BiMoF6 (#148) by r²SCAN+U -> nearest-neighbour Mo–F distance 2.07 angstrom, nearest-neighbour Bi–F distance 2.27 angstrom
Sr3Si5 (#189) by r2SCAN -> nearest-neighbour Si–Si distance 2.37 angstrom, nearest-neighbour Sr–Si distance 3.29 angstrom
CaGeF (#166) by r2SCAN -> nearest-neighbour Ca–F distance 2.33 angstrom, nearest-neighbour Ge–Ge distance 2.50 angstrom
NaLi3FeH6 (R-3m) by r2SCAN -> nearest-neighbour Fe–H distance 1.61 angstrom, nearest-neighbour Li–H distance 1.95 angstrom, nearest-neighbour Na–H distance 2.46 angstrom